Simulation summary

According to HSE06, substitutional B on the Ga site complexed with substitutional Mn on the Ga site (B_{Ga}–Mn_{Ga}) in alpha-GaN (in its lowest form at each charge) (remark: not checked against measurements) has a relaxation volume ΔV_rel of the 0 charge state of -12.4 Å^3, a formation energy sensitivity to equibiaxial tensile strain in the (001) plane for the defect with charge 0, ∂E_form/∂ε of 219 meV/%, a lowest slope of formation energy vs. tensile strain among defect orientations, uniaxial stress along [100], charge 0 of 30 meV/% and a strain sensitivity of the defect formation energy under [100] uniaxial tensile stress, signed maximum over orientations (q = 0) of 100 meV/%.
According to DLPNO-CCSD(T)/CBS//B3LYP-D4 plus ωB97M-V/SMD solvation, aqueous hydrolysis of the silicon–nitrogen bond by H2O in silicon nitride modeled as the Si(NH2)2(OH)-NHSiH3 cluster (1 further explicit water, in pure water, associative path) (remark: this method missed its lab check; in ωB97M-V/SMD it lies below a neighboring minimum, so is no barrier from that side) has a relative free energy of the second transition structure (H transfer) at 25 °C, with the sum of the isolated reactants set to zero of 49.5 kJ/mol and a G(TS3, H transfer) − G(isolated reactants) at 25 °C of 49.9 kJ/mol.